Computed values

crystal; space group; system; method; remark; highest Γ-point phonon frequency [cm⁻¹]
monoclinic C2H3AuClN; No. 11; under 0.5 GPa; r2SCAN+D3(BJ); without LO-TO splitting; 3120
Sc4AsSe3; Cmmm; -; SevenNet-l3i5 (machine-learned potential); without LO-TO splitting; 228